Simulation summary

* Zr4SnSe5Te5 (space group P3m1, No. 156), phosphorus at the selenium position (P_{Se}) (site 5 of 5), 1 out of 20: DFT-r2SCAN D(E) averaged from about 0.4 eV below to about 0.4 eV above E_F 0.212 states/eV per atom
* Y4N2Br5Cl (space group Cm, No. 8): SevenNet-l3i5+D3(BJ) (machine-learned potential) volume per atom 25 Å³ per atom
* YSc3In3N7 (space group Cm, No. 8), tin at the indium position (Sn_{In}) (site 2 of 3), 1 out of 9: DFT-HSE06 (remark: doubtful: it includes the strain energy of another functional's geometry) substitution energy E_sub 1.5 eV
* HfMnCu4Ga2 (space group P4/mmm, No. 123): DFT-PBEsol magnetic moment 0.5 μ_B/atom
* NbSn2S6 (space group C2/m, No. 12), free-standing 2D crystal, 1 monolayer: HISS (remark: doubtful) workfunction 5.9 eV
* Ge3C (space group R-3m), (11-20) surface, 7.3 Å film: DFT-HSE06 D(E) averaged from about 0.2 eV below to about 0.2 eV above E_F 0.216 states/eV per atom
* TiCuAl5 (space group R3m, No. 160), tin at the aluminum position (Sn_{Al}) (site 4 of 5), 1 out of 20: r²SCAN+D3(BJ)-ATM D(E) averaged from about 0.4 eV below to about 0.4 eV above E_F 0.552 states/eV per atom
* Ga4P2AsSb (space group P2221, No. 17), tellurium at the arsenic position (Te_{As}), 1 out of 4: DFT-HSE06 calculated widest band gap in the vicinity of the Fermi level 1.066 eV, calculated energy separation between the highest filled and lowest empty states 0.000 eV
* Sr2PdNi3As4 (space group P-4m2, No. 115), antimony at the arsenic position (Sb_{As}) (site 3 of 3), Sb doping level: 12.5%: DFT-PBEsol D(E) averaged from about 0.4 eV below to about 0.4 eV above E_F 0.582 states/eV per atom
* Sr2SbBr, (001) film, about 10 Å thick ({100} on the underlying cubic axes), with P for the outermost Sb: DFT-HSE06 calculated direct gap E_g,dir 1.725 eV
* Hf2CrIn (space group P4/mmm, No. 123), (110) facet, 4.6 Å thick film: DFT-HSE06 (remark: doubtful) D(E) averaged from about 0.2 eV below to about 0.2 eV above E_F 0.621 states/eV per atom
* Y6As3TeS2 (space group C2/m, No. 12), neutral vacant arsenic site (Va_{As}) (site 1 of 2), simulation box of 36 atoms: DFT-r2SCAN mean outward relaxation of the nearest neighbours around the defect 0.005 Å, maximum displacement of a host atom from its unrelaxed position 0.080 Å
* Sr3CaAu2P2 (space group Cm, No. 8): DFT-r2SCAN (remark: doubtful) electron effective mass 0.43 m_e
* In4SiGeS2Te4 (space group Amm2, No. 38): DFT-r2SCAN calculated energy gap 0.0 eV
* ZrMnGe, (001)-oriented slab, thickness ≈ 14 Å, indices referred to the ordered cell: DFT-PBEsol a 3.750 Å, mean nearest-neighbour distance 2.548 Å, thickness between the outermost atoms 10.64 Å
* Ta2VFe3 (space group R-3m, No. 166), neutral antisite tantalum on the vanadium sublattice (Ta_{V}), 24-atom host supercell, chemical potentials taken from the elemental phases: optPBE-vdW (remark: doubtful: it includes the strain energy of another functional's geometry) E_form 0.5 eV
* PtNiZn3 (space group C2/c, No. 15), (010) facet, 13.6 Å thick film: MACE-MPA-0 (machine-learned potential) γ_surf 0.9 J m⁻²
* BaSrMg2Co2Ga4 (space group P4/mmm): DFT-HSE06 D(E) averaged from about 0.4 eV below to about 0.4 eV above E_F 0.485 states/eV per atom
* GeP (space group R3m), sheet, 4 layers: rVV10 (remark: doubtful) workfunction 4.9 eV
* Mo2Ru3Co3 (space group Amm2, No. 38), neutral antisite molybdenum on the cobalt sublattice (Mo_{Co}) (site 2 of 2), 32-atom host supercell, chemical potentials taken from the elemental phases: SevenNet-0 (machine-learned potential) E_form 0.1 eV
* α-Cu3V2O8 (space group P-1, No. 2): r²SCAN+D3(BJ)-ATM maximum local spin moment 0.687 Bohr magnetons
* BaIrSbO6 (space group P312, No. 149), (11-20) facet, 8.0 Å thick film: DFT-r2SCAN mean nearest-neighbour distance 1.972 Å, film thickness measured between the outermost atomic centers 7.724 Å, min. internuclear distance 1.744 Å
* rock-salt InAs (space group Fm-3m), Re substituting for In, 1 in 16: DFT-HSE06 (remark: doubtful) D(E) averaged from about 0.4 eV below to about 0.4 eV above E_F 0.361 states/eV per atom
* Sr2SnI6 (space group R-3m, No. 166), bismuth at the tin position (Bi_{Sn}), 1 out of 4: HSE06+D3(BJ) substitution energy E_sub 1.5 eV
* LaCoO3 (space group Pnma, No. 62), (001) facet, 10.8 Å thick film: BEEF-vdW (remark: doubtful: it includes the strain energy of another functional's geometry) γ_surf 1.2 J m⁻²
* U2SO3Cl4 (space group R3m): rVV10 formation energy from the elements -2.2 eV/atom
* Ge2MgSb7Te14 (space group P3m1), middle pair: r²SCAN+rVV10 (remark: doubtful: the reference from which the result counts may be unsound) energy change ΔE on forming the pair from isolated defects 0.104 eV
* Pd4AuCu (space group P4/mmm, No. 123): HSEsol calculated energy gap 0.0 eV
* Rb2MgCl2Br2 (space group I4/mmm): DFT-PBEsol volume per atom 30 Å³ per atom
* Na5HF4 (space group C2/m, No. 12): HSE06+BSE E_b (lowest direct exciton) 2.025 eV, energy of the first bright exciton 4.818 eV, index of refraction at 589 nm (excitons included) 1.538
* WAlO4 (space group Cmmm, No. 65), (100) facet, 6.3 Å thick film: WC (remark: doubtful: it includes the strain energy of another functional's geometry) γ_surf 2.1 J m⁻²
* FePd3Au (space group C2/c, No. 15), (001) facet, 9.0 Å thick film: DFT-HSE06 workfunction 4.9 eV